crystal & space group & case & theory & result \\
\hline
SrTaN$_{2}$ & #166 & on the lattice of CaTaN2 & GGA-PBEsol & (ρλ)_ab 9.973 10⁻¹⁶ Ω m²; ρλ figure of merit for c-axis transport 13.56 10⁻¹⁶ Ω m² \\
Ca$_{2}$AuSb & #225 & - & MS0 & mean atomic volume 26.4 Å³ per atom \\